Computed values

Cd3Be3S5Se (P3m1, No. 156), uniaxially strained by +2% along [0001], zero transverse strain by PET-MAD-S 1.6 (machine-learned potential) => energy relative to the unstrained cell 3.948 meV/atom, uniaxial stress, positive in tension 3.133 GPa
molybdenum mononitride (P6_3/mmc, No. 194), +1% (0001) biaxial strain by LDA => strain normal to the (0001) plane -0.564 %
ZrTi2N3 (P-3m1), +1.5% uniaxial strain along [0001], other dimensions held by rev-vdW-DF2 => density of states within about 0.2 eV of the Fermi level 0.379 states/eV per atom, energy relative to the unstrained cell 3.278 meV/atom, uniaxial stress, positive in tension 6.633 GPa
Zr2Br5Cl3 (P1, No. 1) by PBE+D2 (remark: doubtful) => hole mass (harmonic mean over directions) 1.598 m_e